First-principles data

GGA-PBEsol run on Y3ScO6 (R-3, rhombohedral) finished: C33 = 204.3 GPa, C44 = 63.38 GPa, VRH Poisson's ratio = 0.313, polycrystalline P-wave velocity = 7.070 km/s, polycrystalline transverse sound velocity = 3.688 km/s, Debye characteristic temperature from elastic data = 511.3 K